Calculated properties

Calculations on C12H8Br2MnN4 (Pnnm) with r²SCAN+rVV10 yield a theoretical density of 1.97 g/cm3. Calculations on InP5 (Pmc21) with r²SCAN+rVV10 yield a theoretical density of 3.51 g/cm3. Calculations on Fe$_{5}$Rh$_{4}$Pd (P4/mmm) with r2SCAN yield a theoretical density of 9.80 g/cm3. Calculations on Fe6GaGe (P-6m2) with r2SCAN yield a theoretical density of 8.13 g/cm3. With r2SCAN, we obtain for barium niobium fluoride (BaNbF6) (R-3m) a theoretical density of 4.70 g/cm3. Calculations on LaPtCuGa$_{2}$ (P4/nmm) with r2SCAN yield a theoretical density of 9.36 g/cm3. Calculations on CoAuSnSe$_{3}$ (Cmcm) with r2SCAN yield a theoretical density of 7.79 g/cm3. With r²SCAN+U, we obtain for FeV$_{3}$O$_{8}$ (C2) a theoretical density of 2.07 g/cm3. With r2SCAN, we obtain for Y$_{3}$FeAl$_{3}$Si$_{2}$ (P$\bar{6}$2m) a theoretical density of 4.44 g/cm3. With r2SCAN, we obtain for Cr$_{8}$N (P4$_{2}$/mnm) a theoretical density of 6.52 g/cm3. Calculations on TiW$_{3}$N$_{4}$ (Pm$\bar{3}$m) with r2SCAN (remark: elastically unstable) yield a theoretical density of 13.6 g/cm3. With r2SCAN, we obtain for Mg$_{6}$IrPt$_{5}$ (P2/m) a theoretical density of 11.9 g/cm3. With r²SCAN+U, we obtain for strontium cobalt rhenium oxide (Sr2CoReO6) (R-3) a theoretical density of 6.94 g/cm3. With r²SCAN+U, we obtain for LaFeF$_{6}$ (Fm$\bar{3}$m) a theoretical density of 3.29 g/cm3. Calculations on Bi3AsS6 (P21/m) with r²SCAN+rVV10 yield a theoretical density of 5.78 g/cm3. Calculations on BaPdZnGa2 (I-4m2) with r2SCAN yield a theoretical density of 6.83 g/cm3. With r2SCAN, we obtain for La$_{12}$Co$_{6}$Ge (Im$\bar{3}$) a theoretical density of 6.71 g/cm3. With r²SCAN+rVV10, we obtain for GeSb$_{3}$Se$_{6}$ (R3) a theoretical density of 5.04 g/cm3. Calculations on Cu3NbO4 (I-42m) with r2SCAN yield a theoretical density of 5.84 g/cm3. Calculations on Ag$_{3}$VO$_{4}$ (Pmn2$_{1}$) with r2SCAN (remark: elastically unstable) yield a theoretical density of 6.08 g/cm3. Calculations on BaCe$_{2}$FeS$_{5}$ (I4/mcm) with r2SCAN yield a theoretical density of 4.94 g/cm3. With r²SCAN+rVV10, we obtain for Ga3Se4 (P-43m) a theoretical density of 4.93 g/cm3. Calculations on GaCrVO$_{6}$ (P4$_{2}$nm) with r²SCAN+U yield a theoretical density of 5.13 g/cm3. With r²SCAN+rVV10, we obtain for Cs2K5O2Br3 (I4/mmm) a theoretical density of 3.23 g/cm3.